{"formula": "zinc-blende AlAs", "case": "B_i migration, path: the lowest for long-range travel, charge -1", "xc": "HSE06", "remark": "a rival form or path lies close; not checked against measurements", "ΔVm (> 0 if the migration barrier rises under compression) [Å3]": -7.1, "rate of change of the diffusion barrier with equibiaxial tensile strain in the (001) plane, lowest value over orientations [meV/%]": -30, "dE_m/dε for in-plane biaxial strain, (001) plane (ε > 0 in tension, max. over orientations) [meV/%]": 101, "minimum strain derivative of the migration barrier over orientations, uniaxial stress along [110] (tensile strain positive) [meV/%]": -116, "upper limit over orientations of the slope of hopping barrier versus tensile strain, uniaxial loading along [110] [meV/%]": 90}
{"formula": "cubic Sc2O3", "case": "vacancy-assisted diffusion of substitutional Ga on Sc sites, path: the lowest for long-range travel, charge -3", "xc": "r2SCAN", "remark": "a rival form or path lies close; not checked against measurements", "ΔVm (> 0 if the migration barrier rises under compression) [Å3]": -2.3, "rate of change of the diffusion barrier with equibiaxial tensile strain in the (001) plane, lowest value over orientations [meV/%]": -28, "dE_m/dε for in-plane biaxial strain, (001) plane (ε > 0 in tension, max. over orientations) [meV/%]": 141, "minimum strain derivative of the migration barrier over orientations, uniaxial stress along [110] (tensile strain positive) [meV/%]": -52, "upper limit over orientations of the slope of hopping barrier versus tensile strain, uniaxial loading along [110] [meV/%]": 98}
{"formula": "bcc W", "case": "vacancy-assisted diffusion of substitutional Mn on W sites, path: the lowest for long-range travel", "xc": "PBEsol", "remark": "this method missed its lab check", "ΔVm (> 0 if the migration barrier rises under compression) [Å3]": -0.3, "rate of change of the diffusion barrier with equibiaxial tensile strain in the (110) plane, lowest value over orientations [meV/%]": -57, "dE_m/dε for in-plane biaxial strain, (110) plane (ε > 0 in tension, max. over orientations) [meV/%]": 69, "minimum strain derivative of the migration barrier over orientations, uniaxial stress along [100] (tensile strain positive) [meV/%]": 1, "upper limit over orientations of the slope of hopping barrier versus tensile strain, uniaxial loading along [100] [meV/%]": 4}
{"formula": "Mg1 O1", "sg": "Fm-3m", "case": "vacancy-assisted diffusion of substitutional Be on Mg sites, path: the lowest for long-range travel, charge -2", "xc": "HSE06", "remark": "a rival form or path lies close; not checked against measurements", "ΔVm (> 0 if the migration barrier rises under compression) [Å3]": 4.5, "rate of change of the diffusion barrier with equibiaxial tensile strain in the (001) plane, lowest value over orientations [meV/%]": -97, "dE_m/dε for in-plane biaxial strain, (001) plane (ε > 0 in tension, max. over orientations) [meV/%]": -41, "minimum strain derivative of the migration barrier over orientations, uniaxial stress along [110] (tensile strain positive) [meV/%]": -138, "upper limit over orientations of the slope of hopping barrier versus tensile strain, uniaxial loading along [110] [meV/%]": 45}
{"formula": "ZB GaAs", "case": "Mo_i migration, path: the lowest for long-range travel, charge +2", "xc": "PBEsol", "remark": "a change of spin could lower the barrier; the same calculation in r2SCAN missed its lab check", "ΔVm (> 0 if the migration barrier rises under compression) [Å3]": 15.7, "rate of change of the diffusion barrier with equibiaxial tensile strain in the (001) plane, lowest value over orientations [meV/%]": -87, "dE_m/dε for in-plane biaxial strain, (001) plane (ε > 0 in tension, max. over orientations) [meV/%]": -51, "minimum strain derivative of the migration barrier over orientations, uniaxial stress along [110] (tensile strain positive) [meV/%]": -53, "upper limit over orientations of the slope of hopping barrier versus tensile strain, uniaxial loading along [110] [meV/%]": -16}
{"formula": "wurtzite BeO", "case": "Sb_i migration, path: the lowest for long-range travel within one plane, charge -1", "xc": "r2SCAN", "remark": "a rival form or path lies close; not checked against measurements", "ΔVm (> 0 if the migration barrier rises under compression) [Å3]": 1.8, "∂Em/∂ε_biax in the (001) plane, tensile strain positive [meV/%]": 146, "minimum strain derivative of the migration barrier over orientations, uniaxial stress along [100] (tensile strain positive) [meV/%]": 3, "upper limit over orientations of the slope of hopping barrier versus tensile strain, uniaxial loading along [100] [meV/%]": 110}
{"formula": "O4 Si1 Zr1", "sg": "I41/amd", "case": "vacancy-assisted diffusion of substitutional N on O sites, path: the lowest for long-range travel, charge -1", "xc": "r2SCAN", "remark": "a rival form or path lies close; not checked against measurements", "ΔVm (> 0 if the migration barrier rises under compression) [Å3]": 9.6, "∂Em/∂ε_biax in the (001) plane, tensile strain positive [meV/%]": -103, "minimum strain derivative of the migration barrier over orientations, uniaxial stress along [100] (tensile strain positive) [meV/%]": -65, "upper limit over orientations of the slope of hopping barrier versus tensile strain, uniaxial loading along [100] [meV/%]": -34}
{"formula": "rutile SnO2", "case": "Ru_i migration, path: the lowest for long-range travel, charge +2", "xc": "HSE06", "remark": "a change of spin could lower the barrier; a rival form or path lies close; not checked against measurements", "ΔVm (> 0 if the migration barrier rises under compression) [Å3]": 3.3}
{"formula": "cubic Y2O3", "sg": "Ia-3", "case": "Fe_i migration, path: the lowest for long-range travel, charge 0", "xc": "r2SCAN", "remark": "a rival form or path lies close; not checked against measurements", "ΔVm (> 0 if the migration barrier rises under compression) [Å3]": 2.3}
{"formula": "fcc Ag", "case": "vacancy-assisted diffusion of substitutional Mg on Ag sites, path: the lowest for long-range travel", "xc": "PBEsol", "remark": "this method missed its lab check", "ΔVm (> 0 if the migration barrier rises under compression) [Å3]": 3.1, "rate of change of the diffusion barrier with equibiaxial tensile strain in the (111) plane, lowest value over orientations [meV/%]": -31, "dE_m/dε for in-plane biaxial strain, (111) plane (ε > 0 in tension, max. over orientations) [meV/%]": -21, "minimum strain derivative of the migration barrier over orientations, uniaxial stress along [100] (tensile strain positive) [meV/%]": -58, "upper limit over orientations of the slope of hopping barrier versus tensile strain, uniaxial loading along [100] [meV/%]": 27}
{"formula": "cubic ZnS", "case": "In_i migration, path: the lowest for long-range travel, charge +1", "xc": "PBEsol", "remark": "a rival form or path lies close; not checked against measurements", "ΔVm (> 0 if the migration barrier rises under compression) [Å3]": 4.2, "rate of change of the diffusion barrier with equibiaxial tensile strain in the (001) plane, lowest value over orientations [meV/%]": -21, "dE_m/dε for in-plane biaxial strain, (001) plane (ε > 0 in tension, max. over orientations) [meV/%]": -6, "minimum strain derivative of the migration barrier over orientations, uniaxial stress along [110] (tensile strain positive) [meV/%]": -59, "upper limit over orientations of the slope of hopping barrier versus tensile strain, uniaxial loading along [110] [meV/%]": 41}
{"formula": "Ta", "sg": "Im-3m", "case": "vacancy-assisted diffusion of substitutional Pd on Ta sites, path: the lowest for long-range travel", "xc": "r2SCAN", "remark": "the same calculation in PBEsol missed its lab check", "ΔVm (> 0 if the migration barrier rises under compression) [Å3]": 1.8, "rate of change of the diffusion barrier with equibiaxial tensile strain in the (110) plane, lowest value over orientations [meV/%]": -33, "dE_m/dε for in-plane biaxial strain, (110) plane (ε > 0 in tension, max. over orientations) [meV/%]": -11, "strain derivative of the migration barrier for uniaxial stress along [100] (tensile strain positive) [meV/%]": -6}